Relaxed structures from a DFT study of interstitial O near the interface of HfO2/SiO2 on Si(110)

They can include metastable forms and reference structures, such as a clean host or a free molecule. Learned potentials proposed many of the starting structures, and made any amorphous part.

A periodic cell (H4Hf34O131Si122, charge -1, net moment 1 μB), relaxed in r2SCAN:
291
Lattice="10.8885 0 0 0 11.549 0 -0.6497 0.8591 35.8661" pbc="T T T"
Si 2.358 5.833 0.095
Si 6.675 7.961 0.245
Si 2.52 9.81 0.176
Si 6.726 3.954 0.347
Si 7.986 5.987 0.256
Si 1.12 7.883 0.277
Si 7.862 10.026 0.325
Si 2.56 2.113 0.43
Si 1.221 0.19 0.516
Si 6.455 0.372 0.512
Si 8.066 2.039 0.509
Si 1.073 3.915 0.493
Si 3.881 5.947 2.041
Si 5.267 7.889 2.163
Si 3.84 9.782 2.188
Si 9.308 9.837 2.25
Si 5.317 4.057 2.266
Si 9.311 5.959 2.253
Si 10.698 7.892 2.265
Si 10.772 0.139 2.432
Si 5.141 0.184 2.388
Si 9.43 2.07 2.393
Si 3.897 2.165 2.353
Si 10.681 4.035 2.418
Si 2.57 5.969 4.091
Si 6.591 7.878 4.138
Si 6.613 0.169 4.225
Si 7.971 2.097 4.234
Si 6.637 4.053 4.212
Si 7.986 5.976 4.193
Si 1.163 7.875 4.194
Si 2.548 9.773 4.182
Si 7.974 9.791 4.194
Si 1.227 0.167 4.302
Si 2.523 2.139 4.255
Si 1.185 4.073 4.288
Si 5.267 0.182 6.144
Si 3.915 2.122 6.149
Si 5.274 4.044 6.127
Si 3.895 5.964 6.076
Si 9.338 5.975 6.127
Si 5.267 7.872 6.084
Si 10.723 7.878 6.142
Si 3.916 9.799 6.117
Si 9.336 9.796 6.136
Si 10.703 0.175 6.156
Si 9.345 2.115 6.166
Si 10.706 4.051 6.206
Si 7.982 5.966 8.043
Si 6.595 7.876 8.019
Si 1.206 11.733 8.03
Si 2.561 2.116 8.072
Si 7.992 2.113 8.105
Si 1.191 4.04 8.134
Si 6.623 4.04 8.057
Si 2.566 5.951 8.057
Si 1.212 7.894 8.059
Si 2.572 9.809 8.064
Si 7.965 9.791 8.067
Si 6.617 11.739 8.072
Si 9.408 5.991 9.912
Si 5.238 7.873 9.945
Si 10.687 11.707 9.876
Si 3.88 2.126 10.028
Si 9.388 2.115 10.026
Si 5.3 4.016 10.005
Si 3.9 5.925 10.027
Si -0.138 7.906 9.982
Si 3.894 9.818 10.039
Si 9.333 9.804 9.992
Si 5.262 11.737 9.994
Si -0.162 4.054 10.082
Si 6.856 4.026 11.797
Si 8.098 5.998 11.813
Si 6.695 7.878 11.767
Si 1.098 11.714 11.768
Si 2.353 2.143 11.851
Si 1.228 7.863 11.906
Si 6.662 11.763 11.88
Si 8.11 2.044 12.005
Si 2.54 5.923 11.994
Si 2.524 9.824 11.995
Si 8.042 9.809 11.978
Si 1.014 4.061 12.152
Si 5.37 4.079 13.513
Si 5.161 0.427 13.646
Si 3.814 2.334 13.601
Si 5.413 7.994 13.688
Si -0.128 11.705 13.737
Si 4.056 6.014 13.811
Si 9.274 6.001 13.829
Si -0.055 7.774 13.848
Si 4.1 9.918 13.789
Si 9.492 9.675 13.907
Si 9.209 1.889 14.153
Si 10.427 3.983 14.182
O 1.252 11.874 14.661
H 5.841 0.725 14.911
H 8.26 6.198 14.901
O 6.43 8.362 14.897
O 3.287 2.785 15.114
O 5.634 3.956 15.163
O 0.866 7.812 15.226
O 3.506 5.457 15.275
O 8.796 9.275 15.339
O 8.236 1.474 15.414
O 3.938 9.649 15.4
O 0.222 4.238 15.662
Si 4.119 4.022 15.863
Si 7.294 9.204 15.997
O 6.912 10.785 16.092
Si 1.303 11.559 16.251
O 0.484 10.169 16.378
Si 0.961 8.638 16.628
Si 7.687 0.553 16.697
Si 3.508 9.919 16.938
O 2.776 11.367 16.857
O 0.596 1.197 17.004
Si -0.202 4.499 17.215
O 2.466 8.7 17.21
O 9.327 5.379 17.309
O 4.101 3.907 17.425
O 7.122 8.431 17.357
O 6.599 1.365 17.584
O 8.919 11.639 17.614
O 0.002 8.05 17.736
O 10.377 3.136 18.007
O 0.974 5.264 17.993
O 4.585 9.986 18.117
Si 0.533 1.977 18.412
Si 8.615 5.809 18.692
O 7.03 5.965 18.655
O 1.981 2.422 18.977
O 9.012 7.37 19.134
Si 6.593 1.837 19.164
O 7.295 3.26 19.274
Hf 6.9 8.028 19.313
Si 10.521 7.995 19.308
Hf 3.729 3.745 19.388
Hf 9.258 11.095 19.52
O 0.003 1.032 19.639
Si 1.215 5.472 19.617
O 4.814 8.008 19.728
Si 4.355 9.611 19.722
O 7.847 9.725 19.697
O 5.073 2.046 19.784
O 2.8 5.513 19.759
O 7.456 0.735 20.034
O 0.599 6.93 20.02
O 9.001 5.036 20.055
O 10.482 9.412 20.059
O 2.859 9.929 20.189
O 0.515 4.328 20.505
O 5.034 4.914 20.474
Hf 7.001 4.641 20.696
O 5.472 10.259 20.667
O 6.767 6.818 21.043
Hf 1.647 1.53 21.104
O 3.06 3.005 21.143
Hf 4.602 6.738 21.487
O 9.216 11.21 21.54
Hf 7.084 10.989 21.715
O 3.202 0.531 21.809
O 6.366 3.128 22.026
Hf 10.094 4.936 21.964
O 3.159 8.044 22.046
Hf 4.617 2.131 22.051
O 9.569 7.211 22.069
O 0.789 11.301 22.071
Hf 2.494 10.076 22.19
O 7.793 9.204 22.334
O 7.971 5.039 22.49
Hf 9.915 9.38 22.483
O 5.602 12.002 22.656
O 1.059 2.228 22.829
O 3.519 5.635 22.815
O 9.573 3.164 22.904
O 0.742 5.597 22.9
Hf 7.837 7.11 23.026
O 0.961 8.809 23.004
Hf 10.132 1 23.197
O 5.709 7.379 23.164
O 8.107 1.141 23.256
Hf 1.89 7.036 23.468
O 3.771 2.944 23.748
Hf 7.616 3.071 23.705
O 3.856 10.023 23.772
O 9.797 10.684 23.994
O 8.893 8.377 24.42
O 5.996 4.622 24.523
Hf 4.036 4.857 24.57
Hf 4.97 8.511 24.633
Hf 5.044 11.655 24.602
Hf 1.921 2.343 24.746
O 6.442 10.112 24.661
O 6.102 1.835 24.798
O 8.53 6.028 24.754
O 3.435 7.157 24.873
O 0.14 1.294 24.999
O 3.177 0.794 25.224
O 2.111 4.298 25.317
O 0.732 6.758 25.298
Hf 8.43 10.132 25.56
O 7.949 3.366 25.729
Hf 9.809 7.245 25.944
O 5.978 7.06 26.001
Hf 7.183 5.333 26.105
O 8.874 11.887 26.324
O 10.218 9.171 26.461
O 4.625 9.252 26.578
O 5.28 11.76 26.648
O 3.927 5.418 26.676
Hf 6.483 2.22 26.75
O 1.623 2.015 26.869
Hf 1.693 5.727 26.883
Hf -0.147 12.071 26.977
O 4.416 2.497 27.24
O 7.485 9.646 27.249
O 8.586 6.224 27.35
O 1.704 10.83 27.257
Hf 3.232 0.733 27.37
Hf 4.48 7.354 27.415
O 6.287 4.128 27.514
O 0.108 4.534 27.51
O 2.488 7.62 27.516
O 0.082 7.074 27.879
Hf 5.799 10.225 27.948
Hf 0.916 9.025 28.001
O -0.496 1.776 28.404
Hf 4.392 4.172 28.373
O 6.86 1.258 28.467
O 2.436 4.549 28.485
Hf 1.021 3.002 28.632
O -0.477 10.597 28.555
Hf 9.782 5.602 28.898
O 5.315 8.533 28.935
O 4.927 6.064 29.006
O 4.266 11.38 29.014
O 2.585 1.767 29.258
O 8.238 4.555 29.663
O 1.553 8.917 29.9
Si 9.578 10.603 29.924
O 8.065 11.167 29.944
Si 7.3 1.043 29.999
O 0.193 4.269 30.113
O 4.649 3.276 30.29
O 9.374 9.066 30.28
Hf 4.058 1.106 30.537
O 8.303 2.146 30.594
O 9.683 6.628 30.623
Hf 5.307 7.244 30.586
O 5.986 0.907 30.924
Si 8.148 3.704 31.012
O 7.191 7.6 30.982
O -0.4 11.398 31
Si 8.777 7.845 31.128
O 3.839 8.362 31.256
Si 2.236 8.495 31.296
O 0.438 2.286 31.709
Si 0.029 3.863 31.674
Si 5.176 4.045 31.659
O 4.819 5.595 31.691
O 6.772 3.882 31.845
O 1.656 7.058 31.831
O 9.361 4.03 32.076
O 3.251 11.778 32.122
Si -0.201 0.879 32.193
O 1.866 9.529 32.504
O 1.058 4.652 32.653
O 8.971 8.288 32.697
O 4.416 3.121 32.801
O 9.267 1.107 32.943
Si 1.239 6.201 33.105
Si 2.24 10.98 33.082
O 0.854 11.807 33.253
O -0.203 6.602 33.717
Si 9.534 7.662 34.036
Si 4.33 3.062 34.406
O 2.251 6.417 34.404
Si 8.901 1.157 34.49
O 2.753 10.787 34.648
O 8.06 2.491 34.898
O 2.787 3.067 34.904
O 8.371 6.875 34.856
H 5.118 8.789 34.927
O 8.124 11.328 34.888
O 4.995 1.691 35.001
O 5.076 4.404 34.965
O 10.174 8.823 34.989
O -0.616 1.285 35.304
H -0.554 4.568 35.256

A periodic cell (H4Hf34O131Si122), relaxed in r2SCAN:
291
Lattice="10.8885 0 0 0 11.549 0 -0.6497 0.8591 35.8661" pbc="T T T"
Si 2.348 5.83 0.087
Si 7.977 5.984 0.243
Si 6.654 7.957 0.238
Si 2.519 9.807 0.172
Si 6.711 3.951 0.337
Si 1.106 7.887 0.269
Si 7.844 10.02 0.317
Si 2.543 2.112 0.416
Si 1.205 0.184 0.511
Si 6.436 0.371 0.508
Si 8.056 2.033 0.497
Si 1.052 3.917 0.482
Si 3.865 5.948 2.037
Si 9.293 5.962 2.246
Si 5.255 7.886 2.16
Si 3.825 9.785 2.188
Si 9.292 9.84 2.243
Si 3.876 2.169 2.345
Si 5.306 4.054 2.26
Si 10.686 7.891 2.255
Si 10.763 0.136 2.432
Si 5.126 0.185 2.387
Si 9.415 2.071 2.387
Si 10.67 4.033 2.413
Si 2.559 5.969 4.085
Si 6.574 7.884 4.135
Si 6.595 0.177 4.223
Si 7.959 2.098 4.229
Si 6.62 4.056 4.207
Si 7.971 5.975 4.187
Si 1.148 7.878 4.181
Si 2.533 9.773 4.179
Si 7.958 9.795 4.187
Si 1.21 0.172 4.305
Si 2.51 2.139 4.25
Si 1.17 4.078 4.284
Si 5.251 0.187 6.143
Si 3.895 2.13 6.15
Si 5.259 4.046 6.124
Si 3.88 5.969 6.072
Si 9.32 5.98 6.121
Si 5.252 7.875 6.084
Si 10.704 7.882 6.12
Si 3.899 9.809 6.114
Si 9.318 9.804 6.129
Si 10.688 0.179 6.158
Si 9.329 2.123 6.164
Si 10.692 4.054 6.202
Si 1.185 0.196 8.038
Si 7.965 5.968 8.039
Si 1.195 7.904 8.025
Si 6.578 7.885 8.021
Si 6.601 0.2 8.07
Si 2.542 2.123 8.074
Si 7.979 2.118 8.104
Si 6.604 4.047 8.056
Si 1.172 4.052 8.135
Si 2.55 5.958 8.052
Si 2.555 9.817 8.06
Si 7.948 9.798 8.061
Si 9.386 6.001 9.911
Si -0.16 7.914 9.932
Si 10.67 11.712 9.89
Si 3.863 2.136 10.033
Si 9.365 2.129 10.036
Si 5.28 4.027 10.004
Si 3.879 5.939 10.026
Si 5.225 7.881 9.952
Si 3.88 9.833 10.034
Si 9.31 9.817 9.989
Si 5.248 11.747 9.992
Si -0.178 4.058 10.086
Si 6.828 4.055 11.798
Si 8.091 6.011 11.825
Si 1.211 7.883 11.83
Si 6.679 7.895 11.779
Si 1.072 11.724 11.792
Si 2.334 2.146 11.853
Si 6.639 11.776 11.885
Si 8.08 2.06 12.011
Si 2.517 5.928 11.994
Si 2.516 9.829 11.988
Si 8.037 9.818 11.987
Si 0.992 4.071 12.158
Si 5.347 4.087 13.521
Si 3.784 2.348 13.613
Si 5.144 0.435 13.655
Si 5.41 7.982 13.713
Si 4.008 6.034 13.828
Si 9.279 6.024 13.834
Si -0.039 7.788 13.769
Si 4.083 9.921 13.797
Si -0.155 11.736 13.764
Si 9.483 9.687 13.926
Si 9.162 1.914 14.161
Si 10.418 3.992 14.193
O 1.185 0.417 14.718
H 5.797 0.786 14.922
H 8.278 6.232 14.915
O 6.409 8.346 14.929
O 1.031 7.821 15.028
O 3.273 2.795 15.125
O 5.612 3.985 15.164
O 3.474 5.46 15.283
O 8.772 9.259 15.333
O 8.204 1.497 15.422
O 3.935 9.621 15.395
O 0.228 4.24 15.656
Si 4.101 4.032 15.886
Si 7.275 9.219 16.016
O 6.891 10.803 16.039
O 0.5 10.087 16.266
Si 1.266 11.514 16.28
Si 1.008 8.56 16.485
Si 7.66 0.553 16.703
O 2.761 11.329 16.83
Si 3.494 9.888 16.938
O 0.547 1.052 17.153
Si -0.173 4.495 17.225
O 2.46 8.655 17.184
O 9.344 5.352 17.325
O 4.091 3.91 17.442
O -0.012 7.809 17.429
O 7.104 8.503 17.401
O 6.582 1.356 17.601
O 8.888 11.606 17.595
O 10.409 3.12 17.988
O 1.037 5.234 17.971
O 4.566 9.963 18.111
Si 0.53 1.968 18.479
Si 8.627 5.834 18.692
O 7.044 6.003 18.661
O 1.99 2.403 19.01
Si -0.317 8.025 19.015
O 9.052 7.406 19.061
Si 6.61 1.833 19.186
O 7.311 3.26 19.27
Hf 3.727 3.751 19.42
Hf 6.919 8.059 19.367
O -0.244 9.552 19.445
Hf 9.323 11.087 19.497
Si 1.247 5.554 19.586
O -0.039 1.112 19.75
O 4.811 7.979 19.722
Si 4.366 9.585 19.721
O 5.087 2.049 19.799
O 2.83 5.554 19.778
O 7.929 9.708 19.788
O 0.648 7.05 19.858
O 7.485 0.737 20.047
O 8.999 5.075 20.066
O 2.889 9.931 20.214
O 0.523 4.445 20.49
O 5.05 4.903 20.481
O 5.54 10.203 20.614
Hf 7.016 4.636 20.696
Hf 1.683 1.519 21.138
O 6.773 6.814 21.06
O 3.088 3.005 21.171
Hf 4.585 6.719 21.482
O 9.304 11.051 21.558
Hf 7.139 10.963 21.697
O 3.245 12.064 21.822
O 6.39 3.112 22.022
Hf 10.102 4.95 21.977
Hf 4.652 2.102 22.059
O 9.561 7.193 22.111
O 3.147 8.027 22.051
O 0.842 11.329 22.115
Hf 2.506 10.065 22.21
O 7.744 9.172 22.401
O 7.975 5.018 22.502
O 5.634 11.955 22.648
Hf 9.857 9.32 22.691
O 1.083 2.246 22.844
O 3.514 5.621 22.824
O 9.594 3.152 22.904
O 0.744 5.601 22.924
Hf 7.807 7.071 23.045
O 0.958 8.806 23.028
Hf 10.168 0.982 23.19
O 8.139 1.109 23.166
O 5.688 7.34 23.177
Hf 1.902 7.028 23.49
Hf 7.642 3.038 23.692
O 3.802 2.925 23.76
O 3.877 9.998 23.779
O 9.803 10.709 24.098
O 8.909 8.382 24.44
O 6.015 4.605 24.526
Hf 4.054 4.84 24.57
Hf 5.062 11.63 24.601
Hf 4.986 8.488 24.653
O 6.452 10.088 24.728
O 6.151 1.792 24.791
Hf 1.94 2.337 24.755
O 8.536 6.031 24.771
O 3.443 7.142 24.895
O 0.139 1.309 25.005
O 3.191 0.777 25.225
O 2.13 4.291 25.323
O 0.737 6.754 25.32
Hf 8.418 10.131 25.648
O 7.97 3.345 25.719
O 5.996 7.046 26.012
Hf 9.817 7.226 25.977
Hf 7.195 5.301 26.112
O 8.848 11.904 26.372
O 10.203 9.154 26.497
O 4.621 9.229 26.597
O 3.952 5.397 26.682
O 5.284 11.741 26.653
Hf 6.516 2.183 26.752
O 1.635 2.006 26.875
Hf 1.711 5.715 26.892
Hf -0.143 12.079 26.983
O 4.436 2.477 27.231
O 7.493 9.641 27.331
O 1.705 10.822 27.257
Hf 3.242 0.722 27.367
O 8.595 6.196 27.366
Hf 4.489 7.33 27.426
O 6.316 4.09 27.523
O 0.125 4.528 27.522
O 2.497 7.6 27.537
O 0.086 7.067 27.898
Hf 0.925 9.02 28.016
Hf 5.776 10.211 27.97
O -0.482 1.778 28.413
Hf 4.416 4.148 28.368
O 6.855 1.232 28.488
O 2.457 4.538 28.491
Hf 1.041 2.998 28.64
O -0.464 10.604 28.563
Hf 9.794 5.588 28.914
O 4.955 6.038 29.012
O 5.298 8.516 28.954
O 4.265 11.366 29.025
O 2.602 1.763 29.262
O 8.245 4.553 29.683
O 1.571 8.922 29.912
Si 9.593 10.596 29.933
Si 7.304 1.028 30.018
O 8.085 11.162 29.984
O 0.205 4.253 30.128
O 4.668 3.261 30.291
O 9.396 9.052 30.27
Hf 4.067 1.097 30.544
O 8.302 2.14 30.605
O 9.697 6.616 30.64
Hf 5.316 7.227 30.592
O 5.99 0.889 30.944
Si 8.152 3.696 31.027
O 7.202 7.592 30.978
O -0.373 11.377 31.015
Si 8.787 7.838 31.12
O 3.849 8.343 31.28
Si 2.249 8.489 31.306
O 0.45 2.275 31.736
Si 0.034 3.849 31.687
Si 5.184 4.034 31.659
O 4.82 5.581 31.702
O 1.653 7.055 31.834
O 6.777 3.873 31.866
O 9.367 4.015 32.093
O 3.25 11.779 32.134
Si -0.189 0.864 32.203
O 1.877 9.518 32.522
O 1.056 4.646 32.671
O 8.974 8.292 32.691
O 4.411 3.108 32.797
O 9.27 1.09 32.942
Si 1.236 6.198 33.103
Si 2.244 10.974 33.088
O 0.855 11.794 33.28
O -0.198 6.607 33.734
Si 9.531 7.665 34.028
Si 4.315 3.054 34.395
O 2.252 6.415 34.407
Si 8.883 1.145 34.479
O 2.763 10.784 34.66
O 8.047 2.484 34.889
O 2.772 3.064 34.898
O 8.364 6.88 34.852
H 5.093 8.783 34.923
O 8.09 11.324 34.876
O 4.974 1.685 35.004
O 5.059 4.395 34.965
O 10.159 8.829 34.99
O 10.238 1.26 35.322
H -0.582 4.561 35.252

A periodic cell (H4Hf34O131Si122, charge -2), relaxed in r2SCAN:
291
Lattice="10.8885 0 0 0 11.549 0 -0.6497 0.8591 35.8661" pbc="T T T"
Si 2.357 5.834 0.114
Si 2.516 9.81 0.188
Si 7.984 5.986 0.266
Si 1.12 7.881 0.288
Si 6.676 7.961 0.257
Si 7.863 10.027 0.338
Si 2.561 2.112 0.443
Si 6.724 3.954 0.357
Si 1.22 0.192 0.528
Si 6.456 0.369 0.522
Si 8.062 2.04 0.522
Si 1.076 3.914 0.505
Si 3.88 5.947 2.054
Si 5.265 7.891 2.173
Si 3.839 9.781 2.196
Si 5.314 4.058 2.274
Si 9.309 5.957 2.26
Si 10.693 7.893 2.273
Si 9.305 9.836 2.261
Si 10.766 0.14 2.44
Si 5.139 0.184 2.396
Si 9.427 2.07 2.403
Si 3.896 2.163 2.363
Si 10.677 4.035 2.426
Si 2.563 5.97 4.102
Si 6.588 7.875 4.149
Si 6.611 0.167 4.233
Si 7.966 2.098 4.243
Si 6.634 4.052 4.22
Si 7.983 5.977 4.199
Si 1.159 7.874 4.202
Si 2.543 9.774 4.19
Si 7.969 9.79 4.204
Si 1.222 0.165 4.309
Si 2.517 2.141 4.262
Si 1.179 4.072 4.296
Si 5.26 0.182 6.149
Si 5.266 4.046 6.132
Si 3.89 5.963 6.086
Si 9.333 5.973 6.134
Si 5.261 7.874 6.093
Si 3.913 9.795 6.121
Si 9.331 9.794 6.145
Si 10.697 0.176 6.163
Si 3.911 2.119 6.152
Si 9.34 2.113 6.174
Si 10.699 4.052 6.214
Si 10.717 7.878 6.151
Si 7.97 5.97 8.046
Si 6.587 7.875 8.03
Si 1.204 11.727 8.034
Si 2.555 2.115 8.075
Si 7.981 2.116 8.109
Si 1.188 4.035 8.138
Si 6.615 4.038 8.062
Si 2.56 5.95 8.066
Si 1.206 7.889 8.068
Si 2.566 9.808 8.066
Si 7.956 9.794 8.074
Si 6.609 11.738 8.074
Si 9.401 5.983 9.909
Si 10.679 11.715 9.877
Si 3.872 2.125 10.03
Si 9.385 2.109 10.022
Si 5.292 4.016 10.01
Si 3.897 5.92 10.037
Si -0.153 7.906 9.984
Si 5.229 7.875 9.955
Si 3.888 9.815 10.04
Si 9.33 9.803 9.992
Si 5.251 11.74 9.996
Si -0.174 4.058 10.077
Si 6.846 4.008 11.805
Si 8.079 5.988 11.803
Si 6.691 7.866 11.777
Si 1.098 11.719 11.766
Si 2.349 2.154 11.862
Si 1.224 7.855 11.9
Si 6.653 11.757 11.877
Si 8.099 2.042 11.998
Si 2.534 5.932 12.001
Si 2.501 9.832 11.983
Si 8.022 9.811 11.968
Si 1.011 4.061 12.142
Si 5.358 4.088 13.521
Si 5.138 0.423 13.636
Si 3.821 2.33 13.606
Si 5.389 8.005 13.687
Si -0.143 11.709 13.728
Si 4.07 6.003 13.813
Si 9.261 5.998 13.816
Si -0.084 7.78 13.825
Si 4.088 9.908 13.756
Si 9.48 9.68 13.885
Si 9.209 1.889 14.144
Si 10.413 3.989 14.171
O 1.234 11.877 14.667
H 5.854 0.654 14.892
H 8.248 6.211 14.886
O 6.39 8.366 14.925
O 3.276 2.784 15.123
O 5.63 3.936 15.179
O 0.817 7.811 15.225
O 3.511 5.464 15.293
O 8.774 9.292 15.324
O 8.242 1.47 15.421
O 3.87 9.662 15.374
O 0.215 4.238 15.66
Si 4.113 4.019 15.863
Si 7.282 9.209 15.988
O 6.898 10.785 16.129
Si 1.276 11.565 16.252
O 0.447 10.181 16.384
Si 0.916 8.645 16.613
Si 7.678 0.562 16.693
Si 3.462 9.908 16.907
O 2.74 11.362 16.883
O 0.573 1.202 17.018
Si -0.192 4.515 17.206
O 2.421 8.693 17.201
O 9.339 5.4 17.317
O 4.086 3.902 17.434
O 7.142 8.44 17.363
O 6.588 1.385 17.575
O 8.894 11.651 17.644
O -0.044 8.074 17.736
O 10.386 3.162 18.023
O 0.988 5.283 17.984
O 4.544 9.938 18.092
Si 0.519 1.984 18.421
Si 8.612 5.817 18.692
O 7.026 5.96 18.652
O 1.97 2.41 18.999
Si 6.583 1.843 19.152
O 8.99 7.378 19.157
O 7.305 3.253 19.285
Hf 6.874 8.02 19.29
Si 10.498 8.013 19.308
Hf 3.713 3.743 19.387
Hf 9.245 11.121 19.536
Si 1.223 5.502 19.604
O -0.023 1.046 19.653
O 4.771 7.941 19.683
Si 4.278 9.53 19.673
O 7.799 9.735 19.736
O 5.069 2.054 19.785
O 2.807 5.529 19.772
O 7.418 0.721 20.023
O 0.598 6.958 20.008
O 8.997 5.042 20.054
O 10.441 9.425 20.073
O 2.798 9.879 20.162
O 0.522 4.361 20.493
O 5.034 4.891 20.487
O 5.385 10.169 20.648
Hf 7.003 4.636 20.699
O 6.747 6.82 21.039
Hf 1.656 1.512 21.109
O 3.07 2.987 21.154
Hf 4.598 6.72 21.48
Hf 7.014 10.872 21.608
O 9.15 11.233 21.566
O 3.221 12.058 21.8
Hf 10.104 4.966 21.948
Hf 4.643 2.123 22.046
O 6.392 3.119 22.039
O 3.165 8.039 22.045
O 0.785 11.28 22.044
O 9.574 7.215 22.077
Hf 2.496 10.065 22.175
O 7.788 9.176 22.341
O 7.972 5.056 22.487
Hf 9.916 9.395 22.48
O 5.659 11.983 22.628
O 1.078 2.208 22.841
O 3.521 5.633 22.823
O 9.599 3.199 22.871
O 0.757 5.603 22.897
Hf 7.835 7.108 23.031
O 0.962 8.808 22.999
Hf 10.134 1.019 23.228
O 5.707 7.379 23.169
O 8.181 1.217 23.466
Hf 1.893 7.04 23.472
O 3.777 2.942 23.742
Hf 7.648 3.118 23.726
O 3.87 10.027 23.761
O 9.822 10.678 23.998
O 8.891 8.377 24.43
O 5.997 4.644 24.534
Hf 4.036 4.852 24.572
Hf 4.968 8.515 24.633
Hf 5.073 11.662 24.593
O 6.447 10.11 24.674
O 6.068 1.867 24.791
Hf 1.94 2.335 24.752
O 8.528 6.025 24.762
O 3.437 7.162 24.879
O 0.158 1.293 25.017
O 3.197 0.786 25.228
O 2.114 4.291 25.322
O 0.732 6.754 25.301
Hf 8.439 10.14 25.556
O 7.946 3.386 25.755
Hf 9.811 7.247 25.948
O 5.977 7.072 26.013
Hf 7.177 5.352 26.122
O 8.896 11.873 26.354
O 10.231 9.169 26.464
O 4.618 9.256 26.584
O 5.305 11.764 26.647
Hf 6.47 2.24 26.744
O 3.921 5.42 26.68
O 1.638 2.011 26.88
Hf 1.692 5.722 26.885
Hf -0.13 12.064 26.992
O 4.407 2.504 27.239
O 7.492 9.635 27.242
O 1.718 10.825 27.267
Hf 3.248 0.729 27.371
O 8.587 6.233 27.36
Hf 4.475 7.353 27.418
O 6.271 4.147 27.519
O 0.11 4.525 27.515
O 2.486 7.619 27.517
O 0.085 7.068 27.882
Hf 5.806 10.213 27.943
Hf 0.92 9.019 28.005
O -0.481 1.766 28.422
Hf 4.387 4.171 28.386
O 6.862 1.331 28.476
O 2.433 4.554 28.494
Hf 1.028 2.998 28.644
O -0.467 10.586 28.564
Hf 9.785 5.6 28.905
O 5.322 8.528 28.938
O 4.913 6.065 29.013
O 4.286 11.382 29.013
O 2.596 1.765 29.266
O 8.242 4.552 29.668
O 1.548 8.905 29.906
Si 9.565 10.605 29.92
O 8.056 11.182 29.896
Si 7.303 1.063 29.995
O 0.196 4.273 30.119
O 4.651 3.275 30.299
O 9.338 9.074 30.283
Hf 4.067 1.101 30.546
O 8.314 2.147 30.613
O 9.683 6.638 30.618
Hf 5.301 7.239 30.595
O 5.995 0.909 30.927
Si 8.152 3.707 31.022
O 7.185 7.585 30.994
O -0.428 11.4 31.005
Si 8.77 7.844 31.137
O 3.835 8.363 31.257
Si 2.231 8.489 31.305
O 0.428 2.285 31.703
Si 0.032 3.864 31.68
Si 5.175 4.041 31.672
O 4.815 5.591 31.696
O 6.773 3.885 31.848
O 1.659 7.052 31.84
O 9.364 4.042 32.081
O 3.254 11.768 32.121
Si -0.213 0.88 32.197
O 1.861 9.528 32.505
O 1.066 4.648 32.657
O 8.971 8.286 32.702
O 4.417 3.115 32.809
O 9.261 1.112 32.954
Si 1.237 6.198 33.117
Si 2.237 10.978 33.088
O 0.852 11.807 33.241
O -0.213 6.592 33.705
Si 9.533 7.657 34.044
Si 4.331 3.058 34.419
O 2.244 6.419 34.413
Si 8.904 1.159 34.507
O 2.744 10.788 34.65
O 8.061 2.493 34.909
O 2.787 3.063 34.91
O 8.366 6.874 34.858
H 5.124 8.792 34.933
O 8.132 11.328 34.901
O 4.999 1.688 35.005
O 5.079 4.404 34.966
O 10.183 8.818 34.986
O -0.603 1.292 35.299
H -0.545 4.572 35.26
